| Compound | Symmetry | Case | Method | Remark | Result |
|---|---|---|---|---|---|
| Ba<sub>3</sub>Ge<sub>2</sub>N<sub>2</sub> | P2<sub>1</sub>/m, #11 | - | r2SCAN+rVV10 | without LO-TO splitting | maximum zone-center phonon frequency (no LO-TO splitting) 631 cm^-1 |
| TiBO3 | C2/c | - | r2SCAN+U | - | first moment of the normalized titanium partial phonon density of states 283 cm^-1; first moment of the normalized boron partial phonon density of states 888 cm^-1; first moment of the normalized oxygen partial phonon density of states 513 cm^-1 |
| cubic titanium(IV) pyrophosphate | Pa-3, #205 | - | DFT-r2SCAN | - | static k value 13.7 |
| FeTiSbO6 | P42nm | - | r2SCAN+U | - | first moment of the normalized iron partial phonon density of states 242 cm^-1; first moment of the normalized titanium partial phonon density of states 297 cm^-1; first moment of the normalized antimony partial phonon density of states 234 cm^-1; first moment of the normalized oxygen partial phonon density of states 459 cm^-1 |
| AlMg<sub>2</sub>SbO<sub>6</sub> | R3, #146 | - | DFT-r2SCAN | - | frequency of the strongest IR mode 460 cm^-1; integrated intensity of the strongest infrared absorption band 1762 km/mol; summed IR intensity ΣI_IR 7247 km/mol; highest polar LO phonon frequency 793 cm^-1 |
| orthorhombic zinc germanium dinitride | - | - | DFT-r2SCAN | signs depend on the cell's orientation | SHG tensor component d<sub>33</sub> 4.58 pm/V; SHG tensor component d<sub>31</sub> -2.77 pm/V; SHG tensor component d<sub>32</sub> -2.74 pm/V |
| Al1 Cr2 Mn1 Se6 | R3 | - | DFT-r2SCAN | - | vibrational free energy at 50 K 31 meV/atom; vibrational free energy at 100 K 28 meV/atom; vibrational free energy at 200 K 9 meV/atom; vibrational free energy at 298 K -20 meV/atom; vibrational free energy at 600 K -152 meV/atom; vibrational free energy at 1000 K -386 meV/atom |
| Al<sub>4</sub>Y<sub>2</sub>Sr<sub>6</sub>O<sub>15</sub> | C2, #5 | - | DFT-r2SCAN | signs depend on the cell's orientation | electronic contribution to the electro-optic coefficient r22 0.21 pm/V; electronic contribution to the electro-optic coefficient r41 0.00 pm/V; electronic contribution to the electro-optic coefficient r32 -0.08 pm/V; electronic contribution to the electro-optic coefficient r61 0.01 pm/V; electronic contribution to the electro-optic coefficient r12 0.01 pm/V; electronic contribution to the electro-optic coefficient r52 0.00 pm/V |
| Ti<sub>4</sub>GeSi<sub>7</sub> | P-1, #2 | evaluated at temperature T = 300 K | DFT-r2SCAN | metallic, and in good metals electrons carry most of the heat; the lattice part leaves out scattering by electrons, so may be too high | carrier thermal conductivity LσT at 300 K calculated with PBEsol 39 W/(m·K); κ<sub>L</sub>,a 18 W/(m·K); κ<sub>L</sub> along b 12 W/(m·K); c-axis lattice thermal conductivity 18 W/(m·K) |
| Cd<sub>2</sub>MgTe<sub>3</sub> | Cc, #9 | - | r2SCAN and r2SCAN+rVV10 | - | highest linear electro-optical (Pockels) coefficient 5.15 pm/V; maximum n³r 84.4 pm/V; maximum electro-optic figure of merit n³r/ε (ε along the field) 9.16 pm/V |
| manganese tetraboride (MnB<sub>4</sub>) | Pnnm, #58 | - | DFT-r2SCAN | - | thermal expansion coefficient along the a axis at 300 K 6.9 10⁻⁶/K; coefficient of linear thermal expansion (CLTE) parallel to b at 300 K 3.1 10⁻⁶/K; coefficient of thermal expansion (CTE) in the c direction at 300 K 5.2 10⁻⁶/K |
| RbNd2CuS4 | Cmcm | at 300 K | DFT-r2SCAN | - | cubic-to-harmonic force ratio in percent at classical thermal displacements 21; percentage share of four-phonon interactions in the scattering of heat-conducting phonons 14; percentage contribution of tunneling to thermal conductivity 7 |
| K<sub>2</sub>Ca(SO<sub>4</sub>)<sub>2</sub>·H<sub>2</sub>O | P2<sub>1</sub>/m, #11 | - | DFT-r2SCAN | - | first moment of the normalized potassium partial phonon density of states 121 cm^-1; first moment of the normalized calcium partial phonon density of states 203 cm^-1; first moment of the normalized hydrogen partial phonon density of states 1707 cm^-1; first moment of the normalized sulfur partial phonon density of states 681 cm^-1; first moment of the normalized oxygen partial phonon density of states 481 cm^-1 |
| MgAs<sub>2</sub>O<sub>6</sub> | P-31m, #162 | hole-type charge carriers | HSE06 + SOC | - | thermoelectric power at 600 K and a carrier density of 1e+18 cm⁻³ 851 uV/K; thermoelectric power at 600 K and a carrier density of 1e+19 cm⁻³ 653 uV/K; thermoelectric power at 600 K and a carrier density of 1e+20 cm⁻³ 455 uV/K; thermoelectric power at 600 K and a carrier density of 1e+21 cm⁻³ 259 uV/K |
| Ag<sub>3</sub>PSe<sub>4</sub> | Pmn2<sub>1</sub>, #31 | - | DFT-r2SCAN | - | rms vibrational amplitude of silver along a single axis at T = 0 K 0.057 angstrom; rms vibrational amplitude of phosphorus along a single axis at T = 0 K 0.048 angstrom; rms vibrational amplitude of selenium along a single axis at T = 0 K 0.048 angstrom |
| CdNa<sub>2</sub>Cl<sub>4</sub> | Pbam, #55 | hole-type charge carriers | HSE06 + SOC | - | thermoelectric power at 600 K and a carrier density of 1e+18 cm⁻³ 815 uV/K; thermoelectric power at 600 K and a carrier density of 1e+19 cm⁻³ 617 uV/K; thermoelectric power at 600 K and a carrier density of 1e+20 cm⁻³ 419 uV/K; thermoelectric power at 600 K and a carrier density of 1e+21 cm⁻³ 221 uV/K |